Simulation summary

trigonal Al2Pd2MgSc [P-3m1] / r2SCAN / real relative permittivity (n² − k²) at 633 nm -8.8 / imaginary relative permittivity (2nk) at 633 nm 10
ZrTi2NiPd3As4 [Pm] / r2SCAN / average net Bader charge per Zr atom 1.73 e / average net Bader charge per Ti atom 1.45 e / average net Bader charge per Ni atom -0.13 e / average net Bader charge per Pd atom -0.46 e / average net Bader charge per As atom -0.78 e
tetragonal Ga4ZnPd3La2 [P-4m2] / r2SCAN / bulk modulus K 101 GPa
monoclinic SnRb2Cl4F2 [C2/m] / r2SCAN+rVV10 / Vzz(Rb) -2.78 ×10²¹ V/m² / Rb-site field-gradient asymmetry parameter 0.91 / Rb quadrupolar coupling magnitude 8.97 MHz / highest zero-field quadrupole resonance frequency of the Rb nuclei 5.07 MHz / Vzz(Sn) -4.94 ×10²¹ V/m² / Sn-site field-gradient asymmetry parameter 0.09
rhombohedral OsCdMg2O6 [R3] / HSE06 / calculated smallest direct band-gap energy Eg,dir 0.76 eV
hexagonal In3Ag2RhMg3 [P-62m] / r2SCAN / real relative permittivity (n² − k²) at 633 nm -7.1 / imaginary relative permittivity (2nk) at 633 nm 20
monoclinic CeLa2K3Se6 [C2/m] / r2SCAN+rVV10 / magnetization 0.031 T
cubic DyPo [Fm-3m] / r2SCAN+rVV10 / 450 nm reflectance 21 % / 550 nm reflectance 19 % / 633 nm reflectance 38 % / 650 nm reflectance 41 %
tetragonal In5CuCa [P4/mmm] / r2SCAN / resistivity × MFP, worst axis 13.5 ×10⁻¹⁶ Ω m²
triclinic C7H9AuN4S2 [P-1] / r2SCAN+rVV10 / a-axis hole effective mass 0.27 m_e / effective mass of holes at 2° to the b-axis 2.3 m_e
monoclinic Ca5Li2F12 [C2/m] / r2SCAN / average net Bader charge per Li atom 0.92 e / average net Bader charge per Ca atom 1.68 e / average net Bader charge per F atom -0.85 e
monoclinic C16H17NO4 [P2_1] / r2SCAN+rVV10 shifted to the HSE06 gap / refractive index n along [010] at λ = 589 nm 1.64 / refractive index at 589 nm for light polarized nearly perpendicular to the ab plane 1.69 / refractive index at 589 nm for light polarized at 3° to a 1.82
orthorhombic Ni2Fe [Immm] / r2SCAN / per-atom electron population of the occupied Fe(3d) states 6.6 / occupied Fe 3d band centre relative to EF -3.24 eV / per-atom electron population of the occupied Ni(3d) states 8.8 / occupied Ni 3d band centre relative to EF -2.22 eV
tetragonal ZnTi7 [I4/mmm] / r2SCAN / ⟨V_Bader⟩(Ti) 16.0 Å^3 / ⟨V_Bader⟩(Zn) 22.3 Å^3
trigonal strontium astatide [P-3m1] / r2SCAN+rVV10 / electron effective mass in the ab plane 0.22 m_e / electron effective mass along the c axis 0.24 m_e
Ca2NiPt4Sn3 [P-4m2] / r2SCAN / imaginary part of the interband dielectric function at 0.5 eV 84 / imaginary part of the interband dielectric function at 0.75 eV 42 / imaginary part of the interband dielectric function at 1 eV 33 / imaginary part of the interband dielectric function at 1.25 eV 31 / imaginary part of the interband dielectric function at 1.5 eV 22 / imaginary part of the interband dielectric function at 2 eV 15